Calculated properties

In2CS in P3m1
functional: HSE06 hybrid DFT
calculated band gap: 0.49 eV

O6 Sr2 Ti1 Zr1 in I4/m
functional: GW (G0W0@PBE)
calculated band gap: 4.29 eV